{"formula": "gas-phase reaction MoF6 + cyclo[NHSiH2NHSiH2] → Mo(NHSiH2NHSiH2F)F5", "case": "second reactant: a molecular model of a silazane ring of two Si; surface modeled: silicon nitride", "xc": "ωB97M-V//ωB97X-D3(BJ)", "Eckart transmission coefficient for the highest-energy transition state at 100 °C": 1, "Eckart transmission coefficient for the highest-energy transition state at 200 °C": 1, "Eckart transmission coefficient for the highest-energy transition state at 300 °C": 1, "Eckart transmission coefficient for the highest-energy transition state at 400 °C": 1}
{"formula": "self-trapped holes (a peroxide at charge +2) in amorphous In-Ga-Zn oxide (In:Ga:Zn = 2:1:3)", "case": "on atoms within a few Å of an O site at the top of the valence band, originally bonded to Ga at 1.98 Å, Zn at 2.02 Å, In at 2.22 Å, In at 2.30 Å", "xc": "HSE06 hybrid DFT", "remark": "a learned potential made the glass; not checked against measurements, and a related check on crystals missed; one site in one model", "charge-state transition level (+2/0) under the CBM [eV]": 1.73, "charge-state transition level (+2/0) referenced to the VBM [eV]": 0.53}
{"formula": "InP (F-43m) with Cd on 1.56% of the In sites (3.1×10²⁰ cm⁻³)", "case": "periodic array of neutral dopants, at the undoped r2SCAN+rVV10 lattice, no spin-orbit coupling", "xc": "TASK on r2SCAN geometries", "remark": "the same calculation in HSE06 missed its lab check", "calculated shift in bandgap energy from the undoped to the doped crystal (host-like band edges) [eV]": -0.028}
{"formula": "an isolated pair of neutral Be and Bi atoms", "case": "lowest electronic state found, relative to the separate atoms", "xc": "scalar-relativistic LDA", "remark": "not checked against measurements", "two-body interaction energy at 0.45 Å separation [eV]": 776.0, "two-body interaction energy at 0.5 Å separation [eV]": 580.0, "two-body interaction energy at 0.6 Å separation [eV]": 340.9, "two-body interaction energy at 0.7 Å separation [eV]": 205.2}
{"formula": "clean C54-TiSi2(001) surface", "case": "MoCl5 adsorbed on a full inhibitor layer of acetylacetone (enol) (bound by Hacac → C5H7O2* + H*; 2.6 per nm²), less one molecule per cell,, 1.57 nm² cell", "xc": "transition-state theory on r2SCAN+rVV10", "remark": "not checked against measurements; the slab has a lower form; with estimated vibrations", "Arrhenius activation energy Ea,des for desorption of the intact molecule, T = 400 °C [eV]": 5.62, "log10 of the pre-exponential for desorption of the adsorbed molecule without reaction, in s⁻¹, at 400 °C": 19.4, "log10 of the molecular desorption rate constant in s⁻¹ at 250 °C": -34.8, "log10 of the molecular desorption rate constant in s⁻¹ at 400 °C": -22.7, "log10 of the molecular desorption rate constant in s⁻¹ at 550 °C": -15.1}
{"formula": "Si-terminated CaF2-type CoSi2(111) with a single F atom adsorbed per surface supercell", "case": "cut with its top layer 0.77 Å above the next (Co) layer, 147 Å² surface cell", "xc": "r2SCAN meta-GGA", "mean Si-F bond length between added atoms and substrate [Å]": 1.61}
{"formula": "V_Hf center (V = vanadium) in free-standing monolayer HfS2 (1T polytype)", "xc": "r2SCAN+rVV10", "remark": "the carrier is lower when delocalised; such values missed their lab check", "charge-state transition level (+2/0) referenced to the VBM [eV]": -0.42, "charge-state transition level (+2/0) under the CBM [eV]": 2.04, "absolute (+2/0) transition level (vacuum level = 0) [eV]": -7.13}
{"formula": "Al3Ti", "sg": "#139", "case": "(103) face, outer planes as cut: Ti/Al/Al/Al at depths of 0.0/0.6/1.1/1.7 Å, axes: 3.8 × 3.8 × 8.6 Å", "xc": "RPBE//rev-vdW-DF2", "remark": "not checked against measurements", "workfunction [eV]": 3.2}
{"formula": "NbIr", "sg": "#51", "xc": "DFT (PBEsol)", "remark": "the lattice has imaginary phonons at 295 K in one or more functionals", "a-axis lattice constant [Å]": 13.6677, "lattice parameter b [Å]": 2.8376, "c-axis lattice parameter [Å]": 4.8199}
{"formula": "CH2 adsorbed on clean Si(100)-(2×2), primitive cell, buckled dimers", "case": "coverage 0.85 per nm², intact", "xc": "rev-vdW-DF2//r2SCAN+rVV10", "remark": "the same calculation in r2SCAN+rVV10 missed its lab check", "adsorption energy E_ads (negative = exothermic) [eV]": -4.87}
{"formula": "bromellite (BeO)", "case": "indium dopant on a beryllium site (In_Be), charge -1, no free-carrier scattering, 1e20 defects/cm³", "xc": "r2SCAN + T-matrix and Boltzmann transport", "remark": "this method missed its lab check on dopants that give free carriers; the defect's scattering is probably a little low", "average phonon-defect scattering rate at 3 THz due to force-constant changes only [ns⁻¹]": 4.0, "average phonon-defect scattering rate at 4 THz due to force-constant changes only [ns⁻¹]": 17, "average phonon-defect scattering rate at 6 THz due to force-constant changes only [ns⁻¹]": 260, "average phonon-defect scattering rate at 8 THz due to force-constant changes only [ns⁻¹]": 210, "average phonon-defect scattering rate at 12 THz due to force-constant changes only [ns⁻¹]": 180, "average phonon-defect scattering rate at 16 THz due to force-constant changes only [ns⁻¹]": 240}
{"formula": "quartz (SiO2)", "sg": "#154", "case": "oxygen monovacancy complexed with a silicon monovacancy (V_O–V_Si), net spin 0 μB at charge +2 and 1 μB at charge +1, in a metastable form at charge +1", "xc": "DD-r2SCAN", "remark": "one charge is never the lowest (negative U)", "charge-state transition level (+2/+1) referenced to the VBM [eV]": 5.06, "charge-state transition level (+2/+1) under the CBM [eV]": 5.52}